DFT results

LAK on r2SCAN geometries run on amorphous InGaZnO4 with a low mass density of 5.24 g cm⁻³, In atom (neighbours O at 2.06, 2.12, 2.13, 2.24, 2.27 and 2.60 Å; nearest metal Ga at 3.11 Å; 4.0 Å from the defect) at an O vacancy holding one H (charge 0; as H on metal; the missing O was bonded to 2 Ga and 1 Zn; nearest metals Ga at 1.8 Å, Ga at 2.0 Å, Zn at 2.3 Å, In at 3.4 Å and In at 3.9 Å) (remark: not checked against measurements; a learned potential made the glass; it may ionize in a larger cell; the isotropic part lacks core polarization; this form is never the stable one in HSE06) finished: isotropic ¹¹⁵In hyperfine coupling = 59.4 MHz, principal ¹¹⁵In hyperfine value (smallest in size) = 58.5 MHz, principal ¹¹⁵In hyperfine value (middle in size) = 58.8 MHz, principal ¹¹⁵In hyperfine value (largest in size) = 61.0 MHz